According to MS0, CoCu2Al4 [Cmmm] has a DOS near E_F (about ±0.2 eV) of 0.273 states/eV per atom.
At the DFT (PBEsol) level, ZrNi2Si2 [I4/mmm] (-2% biaxial strain in the (100) plane) shows a DOS near E_F (about ±0.2 eV) of 0.546 states/eV per atom, a strain energy of 11.11 meV/atom and an average in-plane stress (tensile positive) of -6.889 GPa.